Ru₄La₄Si₃Ge in I4mm, no. 107 by PET-OMAD-S (machine-learned potential) -> cell volume per atom 21.1 Å³ per atom
In₂Ir₂YMg in P-3m1, no. 164 by r2SCAN meta-GGA -> softest optical mode frequency at q = 0 (negative if unstable) 57.63 cm^-1
Cd₂SnSiBi₄ in I-4, no. 82 by r2SCAN+SOC (remark: doubtful: it includes the strain energy of another functional's geometry) -> E_f 0.14 eV/atom
ScLi₂BO₄ in I-4, no. 82 by SevenNet-0 (machine-learned potential) -> elastic tensor component C44 55.59 GPa, polycrystalline Poisson's ratio ν (Hill average) 0.318, polycrystalline longitudinal sound velocity 7.185 km s⁻¹, transverse wave speed c_T in a polycrystalline solid 3.711 km s⁻¹, Debye temperature from elastic wave velocities 572.7 K
NbTi₂Si₃ in P-6m2, no. 187 by MACE-MPA-0 (machine-learned potential) -> elastic tensor component C44 91.36 GPa, polycrystalline Poisson's ratio ν (Hill average) 0.389
Al₃GaIn₂P₆ in P-4m2, no. 115 by r2SCAN+SOC -> cell volume per atom 22.1 Å³ per atom
Ga₂CoRh₃ in P-3m1, no. 164 by r2SCAN meta-GGA -> cell volume per atom 13.3 Å³ per atom
GaZr₂Sb₃ in P-4m2, no. 115 by r2SCAN meta-GGA -> cell volume per atom 22.6 Å³ per atom
InIrZrMg in F-43m, no. 216, -3% uniaxial strain along [110] by DFT-LDA -> elastic strain energy 6.280 meV atom⁻¹, uniaxial normal stress (compression negative) -3.813 GPa
LiTa₂ in P2₁/m, no. 11, at 5 GPa by MS-PBEl -> cell volume per atom 16.6 Å³ per atom
CoB in Pnma, no. 62, +1.6% biaxial strain in the (001) plane by HSE06 hybrid DFT (remark: without LO-TO splitting) -> top zone-centre optical mode 692 cm^-1
cubic FeBaO₃ in Pm-3m, no. 221, at 1.5 GPa by PBEsol+DMFT -> maximum long-time d-shell magnetic moment in the paramagnetic phase 3.797 μB, largest instantaneous d-shell magnetic moment 3.955 μB
In3BP4 in Amm2, on the lattice of Ga3BP4 by HSE06 hybrid DFT -> calculated E_g 0.73 eV
Al₃V₂ in C2/m, no. 12 by HSE06 hybrid DFT -> compression modulus 141 GPa
Au₃Cd₂Si in R-3m, no. 166, on the lattice of Cd2Ni3Si by DFT-LDA -> DOS near E_F (about ±0.2 eV) 0.177 states/eV per atom
Ag₂ZnAuLa₂ in Cm, no. 8 by r2SCAN meta-GGA -> DOS near E_F (about ±0.4 eV) 0.697 states/eV per atom, maximum phonon frequency at Γ (simulation cell) 172.6 cm^-1
Ga₂AgTi₃ in P4/mmm, no. 123 by DFT (PBEsol) (remark: without LO-TO splitting) -> top zone-centre optical mode 269 cm^-1
Al₇P₅Sb₂ in R3m, no. 160 by r2SCAN meta-GGA -> hole effective mass m_h* harmonically averaged over directions 0.285 m_e
GaCo₂Y₃ in P4/mmm, no. 123, on the lattice of Sc3Co2Ga by DFT (PBEsol) -> DOS near E_F (about ±0.2 eV) 0.612 states/eV per atom
AgBSe₂ in Cc, no. 9 by HSE06 hybrid DFT -> softest optical mode frequency at q = 0 (negative if unstable) 27.28 cm^-1
BeCd4STe4 in Imm2 by SCAN (remark: doubtful: it includes the strain energy of another functional's geometry) -> mixing enthalpy with respect to Imm2 Be₅STe₄ and Imm2 Cd₅STe₄ 57.61 meV atom⁻¹
RbTaF6 in Fm-3m, +2% uniaxial strain along [111] by vdW-DF-C09 -> cell volume per atom 24.3 Å³ per atom
Au₂Cs₃I in P4/mmm, no. 123 by r2SCAN meta-GGA -> unit-cell parameter a 4.408 angstrom, c-axis lattice parameter 13.12 angstrom, density 5.989 g/cc, average nearest-neighbor distance 3.780 angstrom, average distance d_avg from Au to the 14 nearest atoms 4.023 angstrom
YLuMg in I4mm, no. 107 by DFT (PBEsol) -> average v_F 2.096 10⁵ m/s, isotropically averaged Drude plasma energy 3.125 eV, in-plane Drude plasma frequency 3.497 eV, Drude plasma frequency for light polarized along c 2.200 eV, ρ_0λ averaged over transport directions 12.60 10⁻¹⁶ Ω m², in-plane ρλ product 10.06 10⁻¹⁶ Ω m²